r2SCAN gives the (1 0 0) facet of strontium nitride fluoride in Fd-3m (terminated by Sr over NF) a specific surface energy of 0.54 J/m^2. HSE06 predicts that a vacant Si site (Va_Si) in HP2-silicon disulfide (on the 4e position, fractional coordinates 0.06, 0.14, 0.34) has a (2+/+) double donor level above the valence band of 0.81 eV, a (2+/+) double donor level below the conduction band of 3.05 eV, a (+/0) donor level above the valence band of 0.86 eV, a (+/0) donor level below the conduction band of 3.00 eV, a (0/2-) transition level above the valence band of 2.87 eV and a (0/2-) transition level below the conduction band of 0.99 eV. r2SCAN+U gives the (110) surface of spinel ZnFe2O4 in Fd-3m (ending in half a plane of O over half a plane of Fe, half a plane of O and ZnFeO2) an outward shift δz of outer O atoms with respect to mid-slab of -0.05 angstrom. r2SCAN with HSE06 band edges gives O vacancy in AlTaO4 in Pbcn (site 8d at 0.23 0.19 0.08) (remark: further charges may be stable) a zero-phonon line (ZPL) for hole capture at q = +1 of 3.78 eV, a relaxation energy for hole capture in charge state +1 of 1.16 eV, an average phonon energy for hole capture in charge state +1 of 63 meV, a lower bound on the Huang–Rhys factor S for hole capture in charge state +1 of 18.5, a classical energy barrier for hole capture by multiphonon emission at charge +1 of 1.46 eV and a PL peak position for radiative hole capture by the +1 charge state of 2.61 eV.